Compound & Space group & Case & Functional & Remark & Result \\
\hline
BaSrPdSi & R3m, #160 & - & DFT-PBEsol & - & formation energy -0.58 eV/atom \\
ordered Mg$_{0.5}$Cd$_{0.5}$Te$_{0.5}$S$_{0.5}$ & Pm, #6 & [001]–[010] shear strain: +1.8% & DFT-PBEsol & without LO-TO splitting & highest zone-center phonon frequency 336 cm-1 \\